{"formula": "KLaCr2O6", "sg": "P4/mmm, tetragonal", "xc": "HSE", "magnetization M [Bohr magnetons per atom]": 0.40}
{"formula": "CuAgAl2Se4", "sg": "I-4, tetragonal", "case": "biaxially strained by +2% in the (001) plane", "xc": "GGA-PBEsol", "unit-cell parameter a [Å]": 5.836, "lattice parameter c [Å]": 10.80, "mass density [g/cm3]": 4.886, "mean NN distance [Å]": 2.440, "distance from copper to the closest atom in its first coordination shell [Å]": 2.433, "maximum distance from Cu to its first-shell neighbors [Å]": 2.433}
{"formula": "BiIn3O6", "sg": "R3, rhombohedral", "case": "+2% strain applied along the [11-20] axis", "xc": "vdW-DF-cx", "calculated smallest direct gap [eV]": 2.217}
{"formula": "SiGe", "sg": "I-4m2", "xc": "GFN1-xTB (tight binding)", "arithmetic mean of the Voigt and Reuss shear moduli [GPa]": 40.13, "Young's modulus (Voigt–Reuss–Hill average) [GPa]": 102.9, "elastic stiffness coefficient c11 [GPa]": 138.3, "elastic stiffness coefficient c12 [GPa]": 40.12, "elastic stiffness coefficient c13 [GPa]": 58.93}